According to r²SCAN, K3NbS4 (No. 62) has a r2SCAN gap without the coupling of 2.69 eV.